Simulation summary

According to r²SCAN, monoclinic Ba2BiTaO6 has a magnetic moment of 0.0 μ_B/atom.
According to HSE, Ca2ZnAsN (space group Fmmm, orthorhombic) has a magnetic moment of 0.0 μ_B/atom.
At the HSE level, HfZr2N4 (space group Cmcm) shows a magnetic moment of 0.0 μ_B/atom.
According to r²SCAN, cubic spinel CdIn2O4 has a magnetic moment of 0.0 μ_B/atom.
According to r2SCAN+rVV10, K2MgZrMo4O16 (space group C2/m) has a magnetic moment of 0.0 μ_B/atom.
At the HSE06+D3 level, AlSbO3 (space group R-3, rhombohedral) shows a magnetic moment of 0.0 μ_B/atom.
At the r2SCAN+rVV10 level, Li12Mg6Al (space group R-3, rhombohedral) shows a magnetic moment of 0.0 μ_B/atom.
According to r²SCAN, Ti3Ta (space group Imm2) (remark: the magnetic order is undecided) has a magnetic moment of 0.0 μ_B/atom.